Relaxed structures from a DFT study of C on Mg's site in MgZn3Se4 (P-43m)

They can include metastable forms and reference structures, such as a clean host or a free molecule. Learned potentials proposed many of the starting structures, and made any amorphous part.

A periodic cell (CMg5Se24Zn18, charge +2), relaxed in r2SCAN with forces of up to 0.16 eV/Å left:
48
Lattice="-5.7376 -5.7376 5.7376 -5.7376 5.7376 5.7376 -5.7376 0 -11.4751" pbc="T T T"
Zn -8.562 0.141 -8.633
Se -7.26 1.54 -7.141
Zn -8.629 -2.899 -5.856
Mg -5.786 0.005 -5.665
Zn -8.649 2.93 -5.61
Se -10.29 -4.518 -4.563
Se -7.285 -1.557 -4.29
Se -10.01 1.447 -4.262
Se -12.992 -1.434 -4.203
Zn -11.565 -2.905 -2.888
Zn -11.361 2.943 -2.919
Zn -8.6 -0.054 -2.849
Zn -2.848 -0.091 -2.835
Zn -5.723 2.832 -2.839
Se -12.892 1.54 -1.556
Se -7.24 -4.308 -1.546
Se -10.006 -1.58 -1.522
Se -4.323 -1.445 -1.463
Se -7.224 1.446 -1.459
Se -10.027 4.314 -1.442
Se -16.006 -1.155 -1.193
Mg -11.432 -0.005 -0.081
Zn -8.606 -2.954 -0.004
Zn -8.607 2.864 -0.001
Mg -5.782 -0.002 0.08
Se -1.196 -1.143 1.185
Se -7.185 4.312 1.437
Se -9.965 -4.312 1.542
Se -7.206 -1.585 1.516
Se -12.893 -1.449 1.46
Se -9.989 1.444 1.454
Se -4.32 1.546 1.55
Zn -14.358 -0.088 2.836
Zn -8.607 -0.053 2.841
Zn -11.484 2.835 2.831
Zn -5.635 -2.893 2.877
Zn -5.853 2.945 2.922
Se -4.206 -1.428 4.195
Se -9.93 -1.549 4.281
Se -7.202 1.443 4.259
Se -6.931 -4.501 4.554
Zn -8.56 2.934 5.596
C -5.744 -5.707 5.728
Mg -11.425 0.007 5.664
Mg -5.734 -0.021 5.734
Zn -8.589 -2.888 5.848
Se -9.942 1.543 7.133
Zn -8.638 0.129 8.617

A periodic cell (CMg5Se24Zn18), relaxed in r2SCAN:
48
Lattice="-5.7376 -5.7376 5.7376 -5.7376 5.7376 5.7376 -5.7376 0 -11.4751" pbc="T T T"
Zn -8.555 0.035 -8.637
Se -9.972 -1.449 -7.229
Se -7.217 1.512 -7.186
C -11.475 -5.728 -5.731
Zn -8.648 -2.906 -5.748
Mg -11.464 -0.002 -5.731
Mg -5.752 0.019 -5.706
Zn -8.642 2.933 -5.728
Se -10.117 -4.374 -4.384
Se -7.231 -1.495 -4.271
Se -10.002 1.487 -4.265
Se -12.957 -1.447 -4.234
Zn -11.474 -2.903 -2.908
Zn -8.606 -0.006 -2.865
Zn -11.461 2.943 -2.915
Zn -5.727 2.865 -2.86
Zn -14.375 0.034 -2.823
Zn -2.817 0.003 -2.813
Se -7.218 -4.273 -1.492
Se -10.003 -1.497 -1.484
Se -4.27 -1.452 -1.456
Se -12.922 1.518 -1.498
Se -7.204 1.467 -1.457
Se -10.013 4.296 -1.456
Se -15.856 -1.325 -1.344
Zn -8.596 -2.875 0.008
Mg -11.464 0.014 -0.028
Mg -5.738 0.006 0.045
Zn -8.597 2.884 0.003
Se -1.344 -1.32 1.345
Se -9.976 -4.273 1.502
Se -12.927 -1.451 1.47
Se -7.188 -1.508 1.514
Se -9.991 1.47 1.468
Se -4.269 1.51 1.506
Se -7.187 4.299 1.467
Zn -14.383 0.001 2.827
Zn -5.694 -2.92 2.916
Zn -8.594 -0.006 2.878
Zn -11.471 2.866 2.87
Zn -5.732 2.938 2.914
Se -9.964 -1.502 4.283
Se -7.184 1.48 4.27
Se -7.067 -4.382 4.402
Mg -11.443 0.015 5.715
Zn -8.545 2.926 5.723
Zn -8.544 -2.908 5.764
Se -9.964 1.501 7.183

A periodic cell (CMg5Se24Zn18, charge -2), relaxed in r2SCAN with forces of up to 0.19 eV/Å left:
48
Lattice="-5.7376 -5.7376 5.7376 -5.7376 5.7376 5.7376 -5.7376 0 -11.4751" pbc="T T T"
Se -7.002 -1.277 -10.156
Zn -8.4 -0.01 -8.663
Se -9.775 -1.262 -7.097
Se -7.118 1.511 -7.107
Zn -8.658 -2.964 -5.651
Mg -5.652 -0.021 -5.597
Zn -8.332 2.521 -5.307
Se -10.005 -4.372 -4.225
Se -7.164 -1.583 -4.226
Se -12.978 -1.463 -4.206
Se -10.088 1.401 -4.156
Se -4.148 1.394 -4.085
Zn -11.378 -2.886 -2.914
Zn -8.608 -0.167 -2.872
Zn -11.689 2.945 -2.896
Zn -2.62 -0.477 -2.822
Se -7.203 1.33 -1.564
Se -4.306 -1.536 -1.461
Se -13.029 1.413 -1.478
Se -10.118 4.199 -1.464
Se -10.003 -1.523 -1.389
Zn -8.836 2.553 -0.201
Mg -11.589 -0.079 -0.021
Mg -5.708 -0.001 0.016
Zn -8.598 -2.913 0.114
Se -7.369 3.845 1.111
Se -4.155 1.426 1.442
Se -7.198 -1.413 1.518
Se -10.128 1.315 1.496
Se -12.935 -1.489 1.616
Zn -5.804 2.805 2.634
Zn -5.502 -2.57 2.908
Zn -11.337 -2.856 3.013
Zn -8.677 -0.075 2.987
Zn -14.395 0.059 3.022
Zn -11.511 2.727 2.992
C -6.583 -5.431 3.216
Se -7.165 1.45 4.225
Se -6.582 -3.953 4.528
Se -10.067 -1.395 4.481
Se -12.902 1.364 4.502
Zn -8.521 -2.916 5.608
Mg -5.775 -0.021 5.748
Zn -8.381 3.032 5.692
Mg -11.842 0.307 6.741
Se -9.842 1.786 7.152
Zn -8.823 0.049 8.531
Se -10.836 -0.929 9.57

A periodic cell (CMg5Se24Zn18, charge -4), relaxed in r2SCAN with forces of up to 0.13 eV/Å left:
48
Lattice="-5.7376 -5.7376 5.7376 -5.7376 5.7376 5.7376 -5.7376 0 -11.4751" pbc="T T T"
Zn -8.532 -0.145 -8.673
Se -7.223 1.429 -7.197
Mg -11.449 -0.121 -5.751
Zn -8.702 2.904 -5.839
Zn -8.716 -2.961 -5.7
Mg -5.787 -0.044 -5.719
Se -12.713 4.399 -4.358
Se -10.019 1.424 -4.282
Se -4.38 1.484 -4.298
Se -9.948 -4.379 -4.181
Se -7.199 -1.575 -4.234
Se -12.9 -1.466 -4.162
Zn -2.758 -0.047 -2.957
Zn -11.418 -2.973 -2.897
Zn -8.626 -0.079 -2.925
Zn -11.566 2.878 -2.918
Zn -14.359 -0.034 -2.795
Zn -5.73 -2.912 -2.707
Se -4.197 -1.442 -1.46
Se -7.203 1.357 -1.541
Se -10.017 -1.488 -1.444
Se -12.91 1.456 -1.397
Se -10.028 4.213 -1.437
Zn -8.694 2.656 -0.094
Mg -11.528 -0.075 0.049
Mg -5.691 0.01 0.026
Zn -8.613 -2.869 0.062
Se -7.29 3.893 1.352
Se -13.003 -1.5 1.525
Se -7.264 -1.358 1.47
Se -10.099 1.388 1.534
Se -4.204 1.431 1.48
Zn -5.922 -3.089 2.712
Zn -11.443 -2.811 2.928
Zn -5.638 2.86 2.863
C -6.837 -4.824 3.03
Zn -8.688 -0.04 3.003
Zn -14.287 0.064 3.013
Se -4.256 -1.541 4.201
Se -7.118 1.41 4.252
Se -4.365 4.346 4.309
Se -10.102 -1.421 4.417
Se -12.84 1.404 4.528
Se -6.753 -4.254 4.92
Zn -8.522 -2.862 5.633
Zn -8.331 2.973 5.727
Mg -11.816 0.343 6.874
Se -9.653 1.575 7.151

A periodic cell (CMg5Se24Zn18, charge -3, net moment 1 μB), relaxed in r2SCAN with forces of up to 0.13 eV/Å left:
48
Lattice="-5.7376 -5.7376 5.7376 -5.7376 5.7376 5.7376 -5.7376 0 -11.4751" pbc="T T T"
Zn -8.351 -0.009 -8.727
Se -7.131 1.517 -7.211
Se -9.727 -1.294 -7.138
Zn -8.669 2.908 -5.83
Zn -8.611 -2.967 -5.664
Mg -11.427 -0.039 -5.715
Mg -5.755 -0.006 -5.71
Se -12.732 4.362 -4.425
Se -10.022 -4.365 -4.298
Se -9.982 1.457 -4.259
Se -7.149 -1.571 -4.222
Se -12.912 -1.443 -4.211
Se -4.338 1.445 -4.243
Zn -11.36 -2.908 -2.929
Zn -8.584 -0.064 -2.92
Zn -11.545 2.895 -2.928
Zn -14.392 -0.085 -2.763
Zn -2.83 -0.483 -2.704
Se -9.973 -1.474 -1.454
Se -12.919 1.445 -1.454
Se -7.187 1.369 -1.531
Se -10.047 4.214 -1.445
Se -4.357 -1.68 -1.336
Zn -8.697 2.659 -0.093
Mg -11.526 -0.078 0.007
Mg -5.725 -0.011 0.032
Zn -8.648 -2.914 0.073
Se -4.143 1.414 1.411
Se -7.245 3.853 1.362
Se -12.994 -1.496 1.501
Se -7.18 -1.471 1.517
Se -10.062 1.334 1.509
Zn -11.42 -2.829 2.905
Zn -14.396 0.022 2.901
Zn -5.611 2.784 2.862
C -7.213 -4.883 2.99
Zn -5.488 -2.648 2.959
Zn -8.644 -0.119 2.986
Zn -11.523 2.688 2.976
Se -7.153 1.393 4.277
Se -4.383 4.292 4.314
Se -10.128 -1.393 4.409
Se -12.963 1.348 4.442
Se -6.724 -3.941 4.547
Zn -8.563 -2.791 5.637
Zn -8.425 2.85 5.842
Mg -12.104 0.486 6.799
Se -9.85 1.551 7.309

A periodic cell (CMg5Se24Zn18, charge -1, net moment 1 μB), relaxed in r2SCAN with forces of up to 0.16 eV/Å left:
48
Lattice="-5.7376 -5.7376 5.7376 -5.7376 5.7376 5.7376 -5.7376 0 -11.4751" pbc="T T T"
Se -7.115 -1.348 -10.094
Zn -8.474 -0.05 -8.602
Se -9.902 -1.346 -7.124
Se -7.149 1.496 -7.122
Zn -8.693 -2.953 -5.632
Mg -5.644 -0.018 -5.65
Zn -8.338 2.523 -5.318
Se -7.206 -1.503 -4.267
Se -10.051 -4.381 -4.24
Se -10.096 1.422 -4.156
Se -13.028 -1.414 -4.124
Zn -11.395 -2.893 -2.895
Zn -2.564 -0.325 -2.857
Zn -11.68 2.937 -2.862
Zn -8.624 -0.115 -2.845
Zn -5.616 2.796 -2.824
Se -4.258 -1.488 -1.494
Se -7.179 1.367 -1.537
Se -10.07 4.216 -1.483
Se -7.176 -4.29 -1.436
Se -9.994 -1.528 -1.389
Se -13.048 1.43 -1.45
Zn -8.721 2.684 -0.159
Mg -11.547 -0.047 -0.026
Mg -5.668 0.008 0.004
Zn -8.56 -2.928 0.073
Se -7.246 4.042 1.156
Se -7.181 -1.425 1.477
Se -10.065 1.399 1.461
Se -4.215 1.46 1.527
Se -9.826 -4.377 1.602
Se -12.902 -1.496 1.584
Zn -5.819 2.874 2.755
Zn -5.631 -2.687 2.895
Zn -14.405 0.046 2.931
Zn -8.605 -0.003 2.885
Zn -11.478 2.859 2.885
C -6.659 -5.62 3.878
Se -9.94 -1.503 4.314
Se -7.216 1.478 4.263
Se -6.57 -3.938 4.758
Zn -8.544 -2.907 5.792
Mg -11.452 -0.027 5.759
Mg -5.808 -0.012 5.773
Zn -8.534 2.973 5.777
Se -10.055 1.603 7.14
Zn -8.858 0.086 8.624
Se -10.793 -0.961 9.841

A periodic cell (CMg5Se24Zn18, charge +1, net moment 1 μB), relaxed in r2SCAN with forces of up to 0.12 eV/Å left:
48
Lattice="-5.7376 -5.7376 5.7376 -5.7376 5.7376 5.7376 -5.7376 0 -11.4751" pbc="T T T"
Se -7.187 1.464 -7.163
Zn -8.646 -2.913 -5.898
Zn -8.638 2.939 -5.824
Mg -5.764 -0.029 -5.653
Se -10.356 -4.447 -4.498
Se -7.31 -1.568 -4.297
Se -12.919 -1.444 -4.286
Se -9.98 1.496 -4.313
Se -4.222 1.418 -4.18
Zn -11.552 -2.892 -2.881
Zn -8.631 -0.016 -2.882
Zn -11.355 2.944 -2.937
Zn -5.736 2.864 -2.861
Zn -2.824 -0.121 -2.829
Se -7.292 -4.322 -1.559
Se -12.915 1.532 -1.612
Se -10.012 -1.538 -1.51
Se -4.343 -1.48 -1.501
Se -7.211 1.442 -1.474
Se -15.774 -1.362 -1.431
Se -10.015 4.28 -1.427
Mg -11.473 0.025 -0.09
Zn -8.63 -2.938 -0.003
Mg -5.792 -0.046 0.049
Zn -8.575 2.858 0.013
Se -1.273 -1.095 1.247
Se -12.918 -1.465 1.413
Se -9.995 1.441 1.442
Se -7.152 4.296 1.446
Se -7.209 -1.598 1.535
Se -4.304 1.481 1.455
Zn -14.396 -0.134 2.802
Zn -2.839 0.123 2.838
Zn -11.519 2.798 2.815
Zn -5.612 -2.93 2.882
Zn -8.592 -0.021 2.861
Zn -5.647 2.964 2.895
Se -4.232 -1.418 4.195
Se -7.161 1.496 4.21
Se -9.964 -1.502 4.276
Se -7.007 -4.446 4.609
Zn -8.562 2.929 5.576
Mg -11.45 0.045 5.681
Mg -5.726 0.031 5.71
Zn -8.599 -2.863 5.811
C -6.037 -5.42 6.019
Se -9.908 1.528 7.132
Zn -8.636 -0.038 8.596

A periodic cell (CMg5Se24Zn18, charge +1, net moment 1 μB), relaxed in r2SCAN with forces of up to 0.27 eV/Å left:
48
Lattice="-5.7376 -5.7376 5.7376 -5.7376 5.7376 5.7376 -5.7376 0 -11.4751" pbc="T T T"
Se -7.182 1.526 -7.184
Zn -8.654 -2.874 -5.902
Zn -8.63 2.997 -5.829
Mg -5.753 0.02 -5.686
Se -10.332 -4.404 -4.515
Se -7.298 -1.52 -4.33
Se -9.968 1.539 -4.332
Zn -11.357 2.997 -2.969
Zn -11.547 -2.835 -2.907
Zn -8.612 0.025 -2.907
Zn -2.805 -0.058 -2.837
Se -7.274 -4.262 -1.583
Se -12.91 1.584 -1.625
Se -10.007 -1.485 -1.535
Se -4.322 -1.429 -1.513
Se -7.203 1.492 -1.503
Se -10.003 4.334 -1.463
Mg -11.461 0.076 -0.111
Zn -8.62 -2.881 -0.03
Mg -5.783 0.006 0.021
Zn -8.567 2.905 -0.016
Se -1.252 -1.065 1.222
Se -12.899 -1.419 1.393
Se -9.983 1.492 1.422
Se -4.294 1.528 1.439
Se -7.145 4.34 1.427
Se -9.947 -4.276 1.526
Se -7.202 -1.542 1.506
Zn -11.453 -2.832 2.849
Zn -14.379 -0.067 2.768
Zn -8.583 0.027 2.838
Zn -2.814 0.172 2.809
Zn -11.501 2.863 2.793
Zn -5.61 -2.871 2.864
Zn -5.655 2.998 2.876
Se -4.214 -1.367 4.17
Se -7.157 1.539 4.196
Se -9.958 -1.452 4.251
Se -6.992 -4.392 4.57
Zn -8.537 2.984 5.574
Mg -11.444 0.091 5.659
Mg -5.712 0.076 5.686
Zn -8.597 -2.815 5.787
C -5.946 -5.454 5.913
Se -9.901 1.577 7.115
Se -7.18 -1.396 7.166
Zn -8.622 0.026 8.573
Se -10.042 -1.302 10.028

A periodic cell (CMg5Se24Zn18), relaxed in r2SCAN with forces of up to 0.11 eV/Å left:
48
Lattice="-5.7376 -5.7376 5.7376 -5.7376 5.7376 5.7376 -5.7376 0 -11.4751" pbc="T T T"
Zn -8.462 -0.041 -8.599
Se -9.891 -1.364 -7.132
Se -7.146 1.475 -7.118
Zn -8.686 -2.942 -5.607
Mg -5.639 -0.027 -5.634
Zn -8.302 2.484 -5.294
Se -10.08 -4.392 -4.284
Se -7.21 -1.499 -4.252
Se -10.084 1.404 -4.154
Se -13 -1.436 -4.126
Se -4.093 1.347 -4.099
Zn -11.372 -2.929 -2.863
Zn -11.632 2.956 -2.89
Zn -2.643 -0.358 -2.778
Zn -8.619 -0.119 -2.812
Zn -5.633 2.784 -2.817
Se -7.219 -4.306 -1.45
Se -4.311 -1.519 -1.458
Se -7.197 1.387 -1.496
Se -10.076 4.23 -1.488
Se -9.988 -1.55 -1.378
Se -12.992 1.477 -1.42
Zn -8.754 2.708 -0.141
Mg -11.525 -0.066 -0.015
Mg -5.702 0.008 0.031
Zn -8.57 -2.954 0.09
Se -7.299 4.09 1.186
Se -1.382 -1.347 1.377
Se -7.18 -1.466 1.512
Se -10.063 1.392 1.476
Se -4.224 1.469 1.535
Se -12.901 -1.503 1.578
Zn -5.884 2.851 2.716
Zn -5.499 -2.656 2.804
Zn -14.424 0.018 2.895
Zn -8.602 -0.001 2.892
Zn -11.51 2.825 2.881
C -6.691 -5.615 3.954
Se -9.954 -1.499 4.306
Se -7.207 1.479 4.272
Se -6.584 -3.937 4.726
Mg -11.487 -0.039 5.722
Zn -8.602 -2.867 5.804
Mg -5.784 -0.011 5.766
Zn -8.516 2.989 5.757
Se -10.018 1.566 7.099
Zn -8.645 0.221 8.547
Se -10.839 -0.866 9.687

A periodic cell (CMg5Se24Zn18, charge -2), relaxed in r2SCAN with forces of up to 0.11 eV/Å left:
48
Lattice="-5.7376 -5.7376 5.7376 -5.7376 5.7376 5.7376 -5.7376 0 -11.4751" pbc="T T T"
Zn -8.425 0.105 -8.735
Se -9.896 -1.332 -7.287
Se -7.176 1.581 -7.202
Zn -8.683 -2.798 -5.667
Mg -5.687 0.137 -5.698
Zn -8.653 2.91 -5.726
Se -10.095 -4.273 -4.368
Se -7.175 -1.391 -4.258
Se -10.003 1.46 -4.266
Se -13.039 -1.333 -4.166
Zn -11.44 -2.83 -2.969
Zn -11.419 2.937 -2.9
Zn -5.695 -2.788 -2.842
Zn -8.571 0.046 -2.836
Zn -14.467 0.121 -2.702
Zn -1.839 -0.529 -1.843
Se -7.204 -4.194 -1.473
Se -10.023 -1.408 -1.494
Se -12.944 1.619 -1.454
Se -7.191 1.555 -1.469
Se -9.985 4.358 -1.459
Se -4.183 -1.45 -1.423
Zn -8.696 -2.867 0.011
Mg -11.513 0.063 -0.043
Mg -5.684 0.054 -0.045
Zn -8.595 2.952 0.038
Se -12.987 -1.381 1.447
Se -7.212 -1.411 1.372
Se -10.034 1.517 1.444
Se -4.214 1.517 1.427
Se -9.944 -4.243 1.538
Se -7.157 4.286 1.537
Zn -11.463 -2.835 2.754
Zn -8.673 -0.066 2.796
Zn -14.401 0.169 2.813
Zn -5.77 -2.738 2.876
Zn -5.742 2.774 2.88
Se -7.261 1.307 4.2
Se -10.106 -1.398 4.258
Se -4.479 4.299 4.446
Se -7.026 -3.983 4.453
C -6.379 4.074 5.091
Zn -8.611 -2.729 5.689
Mg -5.744 -0.028 5.733
Zn -8.57 2.773 5.728
Mg -11.523 0.063 5.783
Se -7.01 4.296 7.007
Se -10.046 1.524 7.25

A periodic cell (CMg5Se24Zn18, charge -3, net moment 1 μB), relaxed in r2SCAN with forces of up to 0.16 eV/Å left:
48
Lattice="-5.7376 -5.7376 5.7376 -5.7376 5.7376 5.7376 -5.7376 0 -11.4751" pbc="T T T"
Se -7.152 1.521 -7.262
Mg -5.67 0.057 -5.798
Zn -8.594 2.97 -5.848
Zn -8.7 -2.863 -5.709
Mg -11.49 0.161 -5.698
Se -12.348 4.146 -4.669
Se -10.069 -4.313 -4.372
Se -7.18 -1.428 -4.373
Se -12.897 -1.389 -4.264
Se -9.859 1.503 -4.263
Zn -11.357 -2.853 -2.972
Zn -8.422 0.1 -2.851
Zn -2.833 0.17 -2.884
Zn -11.395 2.915 -2.869
Zn -14.344 -0.017 -2.839
Se -4.294 -1.456 -1.748
Se -7.14 -4.231 -1.543
Se -9.915 -1.402 -1.526
Se -12.922 1.559 -1.491
Se -9.891 4.306 -1.464
Se -15.736 -1.269 -1.359
Se -6.985 1.421 -1.4
Zn -8.465 -2.759 -0.056
Mg -11.45 0.034 -0.083
Zn -8.428 2.87 -0.075
Mg -4.707 -0.452 0.533
C -2.723 -1.086 1.349
Se -9.957 -4.135 1.377
Se -12.892 -1.412 1.438
Se -7.005 -1.433 1.428
Se -9.919 1.465 1.351
Se -7.201 4.401 1.435
Se -4.363 1.821 1.556
Zn -11.462 2.86 2.689
Zn -8.457 0.043 2.787
Zn -14.367 0.101 2.764
Zn -11.464 -2.837 2.877
Zn -2.954 0.135 2.854
Zn -5.818 -2.931 3.025
Zn -5.769 3.14 3.034
Se -9.922 -1.392 4.191
Se -7.262 1.568 4.269
Se -7.185 -4.346 4.409
Se -4.359 -1.405 4.36
Zn -8.551 -2.836 5.711
Mg -11.404 0.037 5.694
Zn -8.731 3.038 5.818
Se -10.031 1.475 7.25

A periodic cell (CMg5Se24Zn18, charge -3, net moment 1 μB), relaxed in r2SCAN with forces of up to 0.16 eV/Å left:
48
Lattice="-5.7376 -5.7376 5.7376 -5.7376 5.7376 5.7376 -5.7376 0 -11.4751" pbc="T T T"
Zn -8.479 -0.022 -8.709
Se -7.148 1.577 -7.329
Mg -5.69 0.062 -5.892
Zn -8.647 2.884 -5.873
Zn -8.796 -2.783 -5.636
C -10.126 -3.399 -4.394
Se -7.128 -1.343 -4.309
Se -10.012 1.481 -4.265
Se -10.331 -5.264 -4.125
Zn -11.399 -2.628 -3.158
Zn -5.753 -2.799 -2.897
Zn -8.579 0.027 -2.886
Zn -5.645 2.787 -2.9
Zn -11.603 2.86 -2.876
Zn -2.731 0.056 -2.755
Se -7.231 -4.262 -1.521
Se -4.251 -1.473 -1.467
Se -9.996 -1.364 -1.434
Se -13.066 1.51 -1.39
Se -7.148 1.452 -1.445
Se -9.983 4.086 -1.365
Zn -8.631 -2.844 -0.036
Mg -11.55 0.03 0.002
Mg -5.692 -0.017 0.029
Zn -8.583 2.783 0.087
Se -9.915 -4.334 1.445
Se -4.235 1.487 1.435
Se -12.845 -1.608 1.451
Se -7.223 -1.466 1.463
Se -10.044 1.428 1.519
Se -7.194 4.245 1.493
Zn -14.266 -0.207 2.903
Zn -8.608 -0.017 2.894
Zn -5.637 2.885 2.909
Zn -5.811 -2.864 2.976
Se -4.282 -1.333 4.169
Se -7.228 1.469 4.25
Se -10.021 -1.483 4.266
Se -7.088 -4.315 4.418
Se -4.425 4.32 4.383
Zn -8.53 -2.874 5.704
Mg -11.523 -0.005 5.72
Mg -5.752 0.01 5.738
Zn -8.635 2.813 5.824
Se -7.209 4.212 7.11
Se -7.391 -1.267 7.199
Se -10.141 1.472 7.23
Zn -8.805 0.007 8.744

A periodic cell (CMg5Se24Zn18, charge -1, net moment 1 μB), relaxed in r2SCAN with forces of up to 0.33 eV/Å left:
48
Lattice="-5.7376 -5.7376 5.7376 -5.7376 5.7376 5.7376 -5.7376 0 -11.4751" pbc="T T T"
Se -7.185 1.446 -7.344
Zn -8.551 2.924 -5.913
Zn -8.622 -2.799 -5.753
Mg -5.718 0.076 -5.791
Se -11.797 4.527 -4.529
Se -9.989 -4.255 -4.39
Se -7.144 -1.429 -4.316
Se -9.874 1.448 -4.336
Zn -11.399 -2.883 -2.98
Zn -5.704 -2.83 -2.887
Zn -8.52 -0.005 -2.88
Zn -2.812 0.125 -2.813
Zn -11.14 2.706 -2.701
Se -7.174 -4.206 -1.474
Se -9.986 -1.429 -1.509
Se -4.305 -1.377 -1.501
Se -7.172 1.531 -1.489
Se -12.902 1.557 -1.53
Se -15.725 -1.333 -1.437
Se -9.878 4.346 -1.44
Zn -8.584 -2.788 -0.002
Mg -11.456 0.052 -0.038
Mg -5.739 0.066 0.017
Zn -8.511 2.924 0.048
Se -9.985 -4.21 1.447
Se -12.924 -1.43 1.413
C -2.069 -1.337 1.386
Se -9.97 1.511 1.448
Se -7.186 -1.416 1.505
Se -4.311 1.584 1.454
Se -7.174 4.349 1.502
Zn -2.938 -0.054 2.673
Zn -11.438 -2.787 2.835
Zn -14.309 0.133 2.768
Zn -8.554 0.092 2.913
Zn -5.818 -2.912 2.977
Zn -5.677 2.992 2.951
Se -4.285 -1.413 4.241
Se -9.978 -1.408 4.264
Se -7.228 1.626 4.339
Se -7.128 -4.344 4.391
Zn -8.54 -2.876 5.671
Mg -11.446 0.056 5.742
Mg -5.752 0.071 5.707
Zn -8.685 3.086 5.859
Se -7.18 -1.424 7.173
Se -10.021 1.54 7.231
Zn -8.606 0.009 8.568

A periodic cell (CMg5Se24Zn18), relaxed in r2SCAN with forces of up to 0.41 eV/Å left:
48
Lattice="-5.7376 -5.7376 5.7376 -5.7376 5.7376 5.7376 -5.7376 0 -11.4751" pbc="T T T"
Se -7.211 1.422 -7.303
Zn -8.548 2.909 -5.861
Zn -8.655 -2.827 -5.773
Mg -5.752 0.046 -5.735
Se -11.669 4.776 -4.748
Se -10.027 -4.263 -4.295
Se -7.209 -1.469 -4.284
Se -9.929 1.467 -4.336
Zn -11.472 -2.861 -2.899
Zn -5.695 -2.825 -2.867
Zn -8.569 0 -2.865
Zn -2.788 0.119 -2.819
Zn -11.128 2.687 -2.656
Se -7.17 -4.201 -1.458
Se -15.741 -1.4 -1.462
Se -10.013 -1.435 -1.489
Se -4.27 -1.37 -1.486
Se -7.202 1.522 -1.49
Se -12.916 1.552 -1.513
Se -9.918 4.354 -1.435
Zn -8.606 -2.806 0.009
Mg -11.462 0.048 -0.006
Mg -5.752 0.059 0.004
Zn -8.524 2.919 0.046
C -1.86 -1.272 1.315
Se -12.94 -1.432 1.434
Se -4.272 1.546 1.437
Se -9.993 -4.234 1.462
Se -7.209 -1.411 1.487
Se -9.979 1.519 1.46
Se -7.161 4.344 1.484
Zn -2.886 -0.065 2.665
Zn -11.451 -2.819 2.846
Zn -14.286 0.108 2.832
Zn -5.816 -2.875 2.924
Zn -8.587 0.07 2.903
Zn -5.714 2.927 2.896
Se -4.26 -1.418 4.217
Se -9.993 -1.424 4.26
Se -7.226 1.597 4.328
Se -7.097 -4.311 4.357
Zn -8.538 -2.876 5.645
Mg -5.763 0.036 5.705
Mg -11.421 0.065 5.744
Zn -8.605 3.106 5.82
Se -7.216 -1.433 7.204
Se -9.977 1.595 7.202
Zn -8.618 0.069 8.563

A periodic cell (CMg11Se48Zn36), relaxed in r2SCAN:
96
Lattice="5.7376 11.4751 5.7376 5.7376 5.7376 -11.4751 -5.7376 11.4751 -5.7376" pbc="T T T"
Se 1.34 18.571 -15.863
Zn 0.011 14.402 -14.398
Se 1.463 15.763 -12.951
Se 4.269 24.422 -12.941
Zn 2.918 8.571 -11.465
Zn -2.853 14.355 -11.494
Zn 2.862 14.356 -11.481
Mg 0.003 17.221 -11.467
Zn 2.869 20.082 -11.484
Se 4.277 10.012 -10.009
Se 1.467 12.95 -10.01
Se -1.468 15.753 -10.001
Se 4.268 15.753 -10.007
Se 1.471 18.69 -10.005
Se 4.278 21.479 -10.014
Zn 2.917 5.763 -8.649
Zn -0.013 8.613 -8.597
Zn 5.738 8.574 -8.649
Zn -2.911 11.485 -8.567
Zn 2.871 11.479 -8.61
Zn -0.002 14.345 -8.602
Zn 5.739 14.355 -8.606
Zn 2.867 17.218 -8.603
Zn 8.652 17.215 -8.554
Zn 5.742 20.084 -8.595
Zn 2.883 22.959 -8.618
Se 4.281 7.215 -7.206
Se 1.473 10.012 -7.208
Se 7.214 9.986 -7.238
Se -1.466 12.943 -7.199
Se 4.274 12.95 -7.205
Se 1.464 15.757 -7.197
Se 7.209 15.757 -7.2
Se 4.263 18.689 -7.192
Se 1.477 21.497 -7.216
Se 7.239 21.461 -7.201
Se 4.29 24.451 -7.244
Zn 2.876 8.615 -5.735
Zn -2.917 8.657 -5.731
Mg 0.008 11.482 -5.735
Mg 5.768 11.482 -5.747
Zn -2.918 14.296 -5.745
Zn 2.871 14.352 -5.737
Zn 8.658 14.398 -5.746
Mg -0.012 17.218 -5.709
Mg 5.735 17.22 -5.731
Zn 2.855 20.09 -5.728
Mg 5.735 22.948 -5.748
Se 10.129 15.88 -4.391
Se 1.469 7.216 -4.271
Se -1.473 10.021 -4.275
Se 4.28 10.023 -4.268
Se 1.474 12.952 -4.27
Se 7.247 12.979 -4.283
Se -1.502 15.712 -4.272
Se 4.261 15.761 -4.263
Se 7.203 18.695 -4.267
Se 1.455 18.715 -4.234
Se 4.237 21.495 -4.242
Zn -2.858 5.739 -2.866
Zn 2.866 5.744 -2.866
Zn -0.002 8.62 -2.873
Zn 5.742 8.613 -2.869
Zn -2.914 11.477 -2.917
Zn 2.878 11.49 -2.867
Zn -0.005 14.342 -2.872
Zn 5.76 14.364 -2.884
Zn 2.858 17.221 -2.856
Zn 0.021 2.819 -2.827
Zn -0.013 20.132 -2.825
Se 1.468 4.269 -1.464
Se -1.464 7.222 -1.466
Se 4.272 7.216 -1.464
Se 1.472 10.021 -1.471
Se -1.492 12.941 -1.494
Se 4.294 12.961 -1.479
Se 1.464 15.739 -1.461
Se 7.242 15.766 -1.501
Se 4.24 18.71 -1.452
Se 1.353 21.598 -1.362
Mg 0.005 5.75 0
Zn 2.874 8.625 0.002
Mg 0.005 11.498 0.004
Mg 5.744 11.483 -0.007
Zn 2.886 14.346 0.003
Mg 0.002 17.217 -0.001
Mg 5.733 17.209 -0.003
C 0.005 22.941 -0.002
Se 1.473 7.224 1.467
Se 4.275 10.026 1.473
Se 1.501 12.951 1.5
Se 7.216 12.953 1.452
Se 4.284 15.717 1.501
Se 1.469 18.681 1.465
Zn 2.87 5.739 2.86
Se 4.405 12.824 4.407
